Computed values

Q: What does DFT-PBEsol give for Ti4Co5Pt [P4/mmm] (+2% equibiaxial strain in (001))?
A: The density of states within about 0.2 eV of the Fermi level is 1.011 states/eV per atom.

Task: estimate the DFT-PBE result for HfV2N3 [I4/mmm] (cell parameters taken from HfTi2N3).
Answer: theoretical band gap 0.00 eV

Task: estimate the DFT-PBE result for a sheet of BiSbSeTe2 (+2% biaxial strain in its plane) (remark: doubtful).
Answer: electron affinity 4.85 eV

Q: What does vdW-DF-cx give for WMoN2 [P63/mmc]?
A: The density of states within about 0.2 eV of the Fermi level is 0.342 states/eV per atom.

Task: estimate the DFT-PBE result for osbornite (TiN) (-2% equibiaxial strain in (110)).
Answer: density of states within about 0.2 eV of the Fermi level 0.410 states/eV per atom, mean Fermi velocity 7.161 10⁵ m/s, energy relative to the unstrained cell 14.12 meV/atom and mean in-plane stress, positive in tension -12.30 GPa

Task: estimate the rev-vdW-DF2 result for Al2B2N3As [Pmm2] (at 2 GPa).
Answer: mean electron effective mass 0.31 electron masses

Task: estimate the rigid-ion Morse (force field) result for BaCaCu4O4 [I-4m2] (remark: doubtful: it relaxed to a cell whose proportions differ from the given one's by over 8%; without LO-TO splitting).
Answer: highest zone-center phonon frequency 681 cm⁻¹

Experimentally, unstrained ZnS0.5Te0.5 (alloy) has a band gap of 2.36 eV.
Q: What does HSE06@PBE give for Zn2STe [P3m1] (-2.25% uniaxial strain along [1-100], other dimensions held)?
A: The theoretical band gap is 0.99 eV.